Q: What does HISS give for the tungsten–hydrogen complex (W(Hf)–Hᵢ) in monoclinic hafnium oxide (total magnetic moment 1 μB for q = +2 and 2 μB for q = +1, metastable configuration at q = +1) (remark: the pair isn't bound at some charges; the host also self-traps holes; from an extrapolated curve; such barriers missed their lab check, and real ones can be far lower)?
A: The classical hole trapping barrier from configuration-coordinate potential energy curves, defect charge +1 before capture is 1.74 eV.

Task: estimate the DFT-HSE06 result for the germanium–magnesium complex (GeSi–MgSi) in 4H-silicon carbide [P6₃mc, #186] (hk configuration on Si sites, total magnetic moment 1 μ_B for q = -1 and 0 μ_B for q = -2) (remark: the pair isn't bound at some charges; such barriers missed their lab check, and real ones can be far lower).
Answer: classical e⁻ capture barrier (CCD curve crossing, q_initial = -1) 1.27 eV, activation barrier for capture of an electron at charge -1, Marcus model 1.69 eV and hole capture barrier from Marcus theory (initial charge state -2) 0.49 eV

Task: estimate the DFT-HSE06 result for the gallium–gallium complex (GaSi–GaSi) in diamond cubic silicon [Fd3̄m, #227] (overall spin moment 0 μB when the defect charge is 0, 1 μB when it is -1) (remark: from an extrapolated curve; such barriers missed their lab check, and real ones can be far lower).
Answer: classical e⁻ capture barrier (CCD curve crossing, q_initial = 0) 0.04 eV and classical hole trapping barrier from configuration-coordinate potential energy curves, defect charge -1 before capture 0.23 eV

Task: estimate the DFT-HSE06 result for Re on Al's site in wurtzite AlN [P63mc] (net spin 2 μB at charge +2 and 1 μB at charge +1) (remark: from an extrapolated curve; such barriers missed their lab check, and real ones can be far lower).
Answer: classical e⁻ capture barrier (CCD curve crossing, q_initial = +2) 2.32 eV

Task: estimate the DFT-r2SCAN result for Nb on Al's site in alpha-Al2O3 [R-3c] (net spin 0 μB at charge +2 and 1 μB at charge +1) (remark: from an extrapolated curve; such barriers missed their lab check, and real ones can be far lower).
Answer: classical e⁻ capture barrier (CCD curve crossing, q_initial = +2) 2.13 eV

Q: What does DD-r2SCAN give for a titanium vacancy (VTi) in anatase titanium dioxide (overall spin moment 1 μB when the defect charge is -3, 0 μB when it is -4) (remark: one charge is never the lowest (negative U); such barriers missed their lab check, and real ones can be far lower)?
A: The classical e⁻ capture barrier (CCD curve crossing, q_initial = -3) is 0.14 eV.

Q: What does DFT-r2SCAN give for the sulfur–vacancy complex (SN–VN) in hexagonal gallium nitride (overall spin moment 1 μB when the defect charge is +1, 0 μB when it is 0) (remark: such barriers missed their lab check, and real ones can be far lower)?
A: The classical e⁻ capture barrier (CCD curve crossing, q_initial = +1) is 0.02 eV, the activation barrier for capture of an electron at charge +1, Marcus model is 0.02 eV, the classical hole trapping barrier from configuration-coordinate potential energy curves, defect charge 0 before capture is 0.85 eV and the hole capture barrier from Marcus theory (initial charge state 0) is 0.65 eV.

Q: What does DFT-r2SCAN give for an oxygen self-interstitial (Oᵢ) in monoclinic zirconia [P2₁/c, #14] (overall spin moment 0 μB when the defect charge is +2, 1 μB when it is +1) (remark: one charge is never the lowest (negative U); the host also self-traps holes; such barriers missed their lab check, and real ones can be far lower)?
A: The classical hole trapping barrier from configuration-coordinate potential energy curves, defect charge +1 before capture is 0.30 eV.

Task: estimate the HISS result for the magnesium–vacancy complex (MgZn–VIn) in IGZO [P2/m, #10] (cation-ordered structure, In site coordinated by 6 O, average distance 2.19 Å, total magnetic moment 2 μB for q = -1 and 1 μB for q = -2) (remark: the same atoms are lower as another defect; such barriers missed their lab check, and real ones can be far lower).
Answer: classical e⁻ capture barrier (CCD curve crossing, q_initial = -1) 0.12 eV, activation barrier for capture of an electron at charge -1, Marcus model 0.14 eV and hole capture barrier from Marcus theory (initial charge state -2) 0.05 eV